First-principles data

3C-SiC in F-43m, interstitial Ca, in the lowest form on its migration path by DFT (r2SCAN) (remark: a rival form or path lies close; not checked against measurements) => defect relaxation volume in charge state +2 at E$_F$ = E$_{VBM}$ 21.2 Å3, relaxation volume in charge state +2 with the Fermi level at the conduction band minimum 20.3 Å3
diamond cubic Si in Fd-3m, no. 227, vacancy–Pt defect pair (V$_\text{Si}$–Pt$_\text{Si}$), charge state -2 by DFT (r2SCAN) (remark: such values missed their lab check; one k-point can split like atoms by about 0.3 eV; the frozen core may make Si's shifts 10 to 20% too large) => ΔE$_B$(Si 2p) relative to the perfect crystal (initial state, mean of 6 atoms 2.6 Å from the defect centre) -0.36 eV, ΔE$_B$(Si 2p) relative to the perfect crystal (initial state, mean of 8 atoms 4.0 Å from the defect centre) -0.67 eV, ΔE$_B$(Si 2p) relative to the perfect crystal (initial state, mean of 6 atoms 4.6 Å from the defect centre) -0.37 eV
rutile-structured TiO$_2$, (110) film clamped to the lattice of RhO2, space group Cmm2, the ideal rutile cell's axes a ≤ b, single domain at 0 K and fixed strain by DFT (LDA) (remark: the same calculation in r2SCAN+rVV10 missed its lab check; the cell is polar, so this may be a frozen ferroelectric's response; undoped rutile TiO2 comes out much too soft) => smallest principal value of the zero-frequency dielectric tensor 101, principal static dielectric constant ε$_2$ (ε$_1$ ≤ ε$_2$ ≤ ε$_3$) 147, largest eigenvalue of the static dielectric tensor 211
CH$_2$C(CH)CH$_2$ adsorbed on the N-terminated (10-11) surface of ε-TaN by r2SCAN+rVV10//rev-vdW-DF2 (remark: the same calculation in rev-vdW-DF2 missed its lab check) => E$_f$ (vs. CH$_4$(g), H$_2$(g)) 2.77 eV